Computed values

lead selenide, 2D slab, uniaxially strained in-plane by +0.5%, normal to a shortest lattice vector
functional: DFT (r2SCAN)
electron affinity (EA): 3.00 eV